TiCoGa2 in Cmcm by vdW-DF2 -> theoretical Eg 0.00 eV
1T-PtSe2, ε_[11-20] = -1%, uniaxial by r2SCAN+D3(BJ) -> theoretical Eg 0.00 eV [lab value: PtSe2 (1T, P-3m1): band gap = 0.62 eV (film, bilayer, scanning tunneling spectroscopy)]